Simulation summary

[DFT-r2SCAN] AuNi [P4/nmm, tetragonal]: net moment = 0.36 μB per atom
[r²SCAN+rVV10] AlMnO₃ [R3̄, rhombohedral] (remark: not the ground state): net moment = 0.80 μB per atom
[vdW-DF-cx] Mg3Sc4Ir [P4/mmm] (remark: doubtful): net moment = 0.00 μB per atom
[rVV10] VS2 [R-3m], +1.6% biaxial strain in the (0001) plane: net moment = 0.21 μB per atom